DFT-HSE06 predicts that TaNi2Si2 (I4/mmm, tetragonal) has a density of states within about 0.2 eV of the Fermi level of 0.262 states/eV per atom.